Crystal; Space group; Theory; Remark; Highest optical phonon frequency at Γ [cm^-1]
Ta8Ir; I4/mmm; SevenNet-l3i5 (machine-learned potential); without LO-TO splitting; 149